According to r2SCANh, GeNdO₆Ta (space group P312, No. 149) has a static k value of 20.4.

According to DFT (r2SCAN), GeSi2O6 (space group P212121) has a static k value of 4.4.

At the HSEsol level, ordered Hg₀.₅Cd₀.₅Se₀.₅S₀.₅ (space group R3m, No. 160) shows a static k value of 13.2.

According to r2SCAN, with PBEsol+U's ε∞, Ba₂InS₆U (space group P2₁/c, No. 14) has a static k value of 19.5.

According to hybrid DFT (HSE06), Mg₂Mo₃O₈ (space group P6₃mc, No. 186) has a static k value of 10.7.

At the r2SCANh level, Cd₂GaNbO₆ (space group P2₁/c, No. 14) shows a static k value of 36.8.

According to r2SCAN+rVV10, La2CuSbS5 (space group Pnma) has a static k value of 42.8.

According to r2SCANh, indium(II) oxide (space group I4/mmm, No. 139) has a static k value of 9.6.

According to DFT (r2SCAN), aluminium nitride has a static k value of 8.2. Experimentally, AlN (P63mc) has a static permittivity of 8.9.

At the r2SCAN+U, with HSE06's ε∞ level, Na3CaFe2(PO4)3 (space group P-1) shows a static k value of 13.0.

At the DFT (r2SCAN) level, GeLiMgN₅Si₂ (space group P2₁, No. 4) shows a static k value of 8.6.

According to DFT (r2SCAN), KLaLiO₅Ta (space group P4/nmm, No. 129) has a static k value of 16.9.

According to DFT (r2SCAN), HfTi2GeO8 (space group C2) has a static k value of 24.1.

According to r2SCAN+rVV10, AsBeGaTe (space group P3m1, No. 156) has a static k value of 10.4.

At the DFT (r2SCAN) level, hexagonal dysprosium sesquioxide shows a static k value of 18.7. Experimentally, Dy2O3 (phase not stated) has a static permittivity of 14 (gate dielectric).

According to DFT (r2SCAN), calciborite (calcium metaborate) (space group Pccn, No. 56) has a static k value of 7.2.